First-principles data

Within N12, Mg2 Nb1 Pd3 (P4/mmm) ((100) biaxial strain, ε∥ = +2%, ε⊥ = 0) is found to have a density of states within about 0.2 eV of the Fermi energy of 0.448 states/eV per atom and an average in-plane stress (tensile positive) of 5.263 GPa.

Within HSE06, Pd2 Sc1 Zn3 (P4mm) is found to have a density of states within about 0.2 eV of the Fermi energy of 0.297 states/eV per atom.

Within PBEsol, Cd1 Rh2 (Fd3̄m) is found to have a density of states within about 0.2 eV of the Fermi energy of 1.222 states/eV per atom.

O4 Sc4 Ti1 (I4/m) was studied in PBEsol, where its density of states within about 0.2 eV of the Fermi energy equals 0.602 states/eV per atom, its Hill-averaged shear modulus GH equals 87.64 GPa, its Young's modulus (Voigt–Reuss–Hill average) equals 224.8 GPa, its c11 equals 288.4 GPa, its c12 equals 120.9 GPa and its c13 equals 113.2 GPa.

Cu2 Ni3 Y1 (P6/mmm) (under biaxial strain of +1.5% in the (0001) plane) was studied in r2SCAN, where its density of states within about 0.2 eV of the Fermi energy equals 0.678 states/eV per atom, its energy difference ΔE with respect to the unstrained lattice equals 5.004 meV per atom and its average in-plane stress (tensile positive) equals 3.808 GPa.

Ni1 Pt1 Ti1 Zn1 (I4̄m2) (uniaxial [100] strain of -2.25%) was studied in r2SCAN (remark: doubtful: the average over energy may be far from the value at the Fermi level itself, and can even change the other way), where its density of states within about 0.2 eV of the Fermi energy equals 0.458 states/eV per atom.

Within HSE06, Al1 Ga1 Nb1 Ti1 (Pmmm) (under biaxial strain of +2% in the (100) plane) (remark: doubtful: the k-mesh, or the interpolation on it, may be too coarse) is found to have a density of states within about 0.2 eV of the Fermi energy of 0.423 states/eV per atom.

La1 Pd2 Ti1 (P4/mmm) was studied in r2SCAN, where its density of states within about 0.2 eV of the Fermi energy equals 0.781 states/eV per atom, its avg. Fermi velocity vF equals 4.178 10⁵ m/s, its isotropically averaged Drude plasma energy equals 4.791 eV, its intraband plasma energy for polarisation parallel to the basal plane equals 5.330 eV, its c-axis Drude plasma frequency equals 3.471 eV and its direction-averaged ρλ equals 11.44 10⁻¹⁶ Ω m².

Al1 Ga1 Hg1 Sc1 (Pmmm) was studied in AM05, where its density of states within about 0.2 eV of the Fermi energy equals 0.333 states/eV per atom and its avg. Fermi velocity vF equals 7.639 10⁵ m/s.

hafnium lead carbide MAX phase (under biaxial strain of +1.5% in the (0001) plane) was studied in N12, where its density of states within about 0.2 eV of the Fermi energy equals 0.374 states/eV per atom, its energy difference ΔE with respect to the unstrained lattice equals 6.665 meV per atom and its average in-plane stress (tensile positive) equals 4.323 GPa.

Within PBEsol+SOC, Eu1 Sc1 Zn4 (Pmmm) is found to have a density of states within about 0.2 eV of the Fermi energy of 1.022 states/eV per atom, a maximum local spin moment of 6.474 Bohr magnetons and a maximum absolute local orbital moment of 0.402 Bohr magnetons.

beta1-Cu₃Al (Fm3̄m) (uniaxial [111] strain of +0.75%) was studied in r²SCAN+D3(BJ), where its density of states within about 0.2 eV of the Fermi energy equals 0.252 states/eV per atom, its avg. Fermi velocity vF equals 12.27 10⁵ m/s, its energy difference ΔE with respect to the unstrained lattice equals 0.600 meV per atom and its σ (uniaxial, tension positive) equals 2.223 GPa.

Ag1 Ti3 (Pm3̄n) (under biaxial strain of -1% in the (001) plane) was studied in r²SCAN+SOC, where its density of states within about 0.2 eV of the Fermi energy equals 1.086 states/eV per atom, its energy difference ΔE with respect to the unstrained lattice equals 2.610 meV per atom and its average in-plane stress (tensile positive) equals -2.585 GPa.

Within WC, Ta3V3N4 (P4mm) is found to have a density of states within about 0.2 eV of the Fermi energy of 0.470 states/eV per atom.

Within HSE06, Hf1 N2 Ta1 (P6₃/mmc) (remark: doubtful) is found to have a density of states within about 0.2 eV of the Fermi energy of 0.379 states/eV per atom.

Within mBEEF, Al1 Cu1 Pd1 Rh1 (F4̄3m) (under biaxial strain of +3% in the (111) plane) is found to have a density of states within about 0.2 eV of the Fermi energy of 0.314 states/eV per atom, an avg. Fermi velocity vF of 5.812 10⁵ m/s, an energy difference ΔE with respect to the unstrained lattice of 23.81 meV per atom and an average in-plane stress (tensile positive) of 9.920 GPa.